DFT results

HfNb2In [P4/mmm] | r²SCAN | ωp: 4.36 eV | rms Fermi velocity ⟨v_F²⟩^(1/2): 3.88 ×10⁵ m/s | λ × ρ0: 11.1 ×10⁻¹⁶ Ω m² | ħω_p,min: 3.72 eV | largest principal plasma frequency: 4.65 eV | ρ0λ along the best axis: 10.1 ×10⁻¹⁶ Ω m²
orthorhombic Fr₅I₄Cl [Immm] | r²SCAN+rVV10 | atomic volume: 56.4 Å³ per atom
BaTiF6 [Fm-3m] | r²SCAN | occupation n_5p per Ba atom: 5.9 | mean energy of the filled barium 5p states measured from the valence band edge: -8.15 eV | occupation n_3d per Ti atom: 1.7 | mean energy of the filled titanium 3d states measured from the valence band edge: -2.25 eV | occupation n_2p per F atom: 5.6 | mean energy of the filled fluorine 2p states measured from the valence band edge: -1.11 eV
tetragonal La₂RhPd₃Ga₄ [P4̄m2] | r²SCAN | bulk modulus B: 112 GPa
orthorhombic MgZrSn [Pnma] | r²SCAN | DOS(EF): 0.38 per eV per atom
tetragonal Nb₂RuPdSn₂ [I4̄2d] | r²SCAN | avg. Bader charge (Nb): 1.24 e | avg. Bader charge (Ru): -1.30 e | avg. Bader charge (Pd): -1.33 e | avg. Bader charge (Sn): 0.07 e
tetragonal K₇O₂ICl₂ [I4/mmm] | r²SCAN+rVV10 shifted to the HSE06 gap | calculated excess of the optical onset over the energy gap: 0.21 eV | absorption threshold for vertical transitions at α = 10 μm⁻¹: 5.55 eV | optical absorption coefficient for vertical transitions at a wavelength of 589 nm: 0.00 per μm | ideal PCE at 0.5 μm absorber thickness (direct transitions only): 14.1 %
tetragonal SrPtSi₃ [I4mm] | r²SCAN | DOS(EF): 0.29 per eV per atom
orthorhombic SrCuAs₂ [Cmcm] | r²SCAN | unscreened Drude plasma frequency ħω_p: 5.51 eV | minimum Drude plasma frequency over polarization directions: 1.39 eV | lowest plasmon frequency: 14.28 eV | fraction of incident sunlight absorbed by an opaque specimen: 45 % | visible light transmission (VLT) through a 10 nm film: 49 % | width of the energy range where the principal components of Re ε differ in sign: 1.12 eV
hexagonal Zr₃Ir₂In₃ [P6̄2m] | r²SCAN | electric field gradient Vzz at Zr: 10.6 ×10²¹ V/m² | quadrupole asymmetry parameter for zirconium: 0.27 | Zr quadrupolar coupling constant CQ (absolute value): 45.3 MHz | highest zero-field quadrupole resonance frequency of the Zr nuclei: 13.4 MHz | electric field gradient Vzz at In: -9.51 ×10²¹ V/m² | quadrupole asymmetry parameter for indium: 0.47
tetragonal trititanium aluminide [I4/mmm] | r²SCAN | net spin moment: 0.00 μB/atom
tetragonal MnAu₄In [P4/mmm] | r²SCAN | Mn 3d partial density of states at the Fermi level per eV per Mn atom: 0.20 | Au 5d partial density of states at the Fermi level per eV per Au atom: 0.060 | In 5s partial density of states at the Fermi level per eV per In atom: 0.19 | In 5p partial density of states at the Fermi level per eV per In atom: 0.24